{"compound": "methyl-functionalized amorphous SiO2 (model of SiOCH) with 2.8 Si-CH3/nm² and 1.4 OH/nm²", "system": "bis(acetylacetonato)dicarbonylruthenium adsorbed, 1.45 nm² cell", "method": "r²SCAN+rVV10", "remark": "one patch of a glass that a learned potential made; the slab may have a lower form", "Δμ per cell on adsorption (positive for positive end outward) [e Å]": 0.14, "zero-point energy (ZPE) contribution to the adsorption energy [eV]": 0.05, "molar entropy of adsorption (harmonic) at 250 °C and 1 bar [J/(mol K)]": -227}
{"compound": "amorphous Al2O3 bearing 7.2 fluorine atoms per square nanometer", "system": "MoOCl4 adsorbed, 1.11 nm² cell", "method": "r²SCAN+rVV10", "remark": "includes a rearrangement of the surface; one patch of a glass that a learned potential made; the slab has a lower form", "Δμ per cell on adsorption (positive for positive end outward) [e Å]": 0.30, "zero-point energy (ZPE) contribution to the adsorption energy [eV]": 0.02, "molar entropy of adsorption (harmonic) at 250 °C and 1 bar [J/(mol K)]": -178}
{"compound": "a-HfO2 (6.7 OH/nm²)", "system": "butyl(dimethylamino)dimethylsilane adsorbed, 1.19 nm² cell", "method": "r²SCAN+rVV10", "remark": "crowded by its periodic images; one patch of a glass that a learned potential made", "Δμ per cell on adsorption (positive for positive end outward) [e Å]": 0.20, "zero-point energy (ZPE) contribution to the adsorption energy [eV]": 0.10, "molar entropy of adsorption (harmonic) at 250 °C and 1 bar [J/(mol K)]": -236}
{"compound": "β-Si3N4(0001) with 6.0 × 10¹⁴ cm⁻² OH and 6.0 × 10¹⁴ cm⁻² NH", "system": "dicarbonyl(cyclopentadienyl)(ethyl)ruthenium adsorbed, 1.50 nm² cell", "method": "r²SCAN+rVV10", "remark": "the slab has a lower form", "Δμ per cell on adsorption (positive for positive end outward) [e Å]": 0.58, "zero-point energy (ZPE) contribution to the adsorption energy [eV]": 0.01, "molar entropy of adsorption (harmonic) at 250 °C and 1 bar [J/(mol K)]": -184}
{"compound": "TiN(111), with a full layer of O in the places of the next N, and H on one O in three", "system": "MoO2Br2 adsorbed, 0.93 nm² cell", "method": "r²SCAN+rVV10", "remark": "crowded by its periodic images; the adsorbed molecule is an ion", "Δμ per cell on adsorption (positive for positive end outward) [e Å]": -0.94, "ΔΦ [eV]": 1.84, "zero-point energy (ZPE) contribution to the adsorption energy [eV]": -0.05, "molar entropy of adsorption (harmonic) at 250 °C and 1 bar [J/(mol K)]": -184}